Calculations on KY₂F₇ in Cmmm, No. 65 with mBEEF yield an electron effective mass of 0.64 m_0.

With r²SCAN, we obtain for LiH₂I in Pmmn, No. 59 an electron effective mass of 0.74 m_0.

Calculations on Y₃GaAlSb₅ in R3m, No. 160 with AM05 (remark: doubtful: the gap is so narrow that the bands may be inverted) yield an electron effective mass of 0.05 m_0.

With LDA, we obtain for GeSi₉ in I4̄, No. 82 (remark: doubtful) an electron effective mass of 0.26 m_0.

With PBEsol, we obtain for K₂LuAlO₄ in P2/m, No. 10 an electron effective mass of 0.38 m_0.

With GLLB-SC, we obtain for BaMgAsH in P3m1, No. 156 (remark: doubtful) an electron effective mass of 0.39 m_0.

Calculations on CdPb₅Se₃Te₃ in P3m1, No. 156 with r²SCAN (remark: doubtful: the gap is so narrow that the bands may be inverted) yield an electron effective mass of 0.19 m_0.

Calculations on LiBa₂AgAs₂ in P6̄m2, No. 187 with PBEsol (remark: doubtful) yield an electron effective mass of 0.06 m_0.

Calculations on Sr2Bi2S5 in C2/m with r2SCAN+D3(BJ)-ATM yield an electron effective mass of 0.41 m_0.

With PBEsol, we obtain for Mg₄Hg₂Se₄TeS in Cm, No. 8 an electron effective mass of 0.10 m_0.

With PBEsol, we obtain for In₂SeS in Pmn2₁, No. 31 (remark: doubtful: it relaxed to a cell whose proportions differ from the given one's by over 8%) an electron effective mass of 0.20 m_0.

Calculations on Mg2CdZn2S5 in I-4m2 with OFR2 yield an electron effective mass of 0.22 m_0.

With LDA, we obtain for Ca₃CdO₄ in Pmmm, No. 47 an electron effective mass of 0.36 m_0.

Calculations on Rb₂NaLi₃H₆ in C2, No. 5 with PBEsol yield an electron effective mass of 0.52 m_0.

Calculations on Ga₄BP₅ in I4̄, No. 82 with AM05 yield an electron effective mass of 0.31 m_0.

Calculations on TaTe2H in R3m with rev-vdW-DF2 yield an electron effective mass of 0.42 m_0.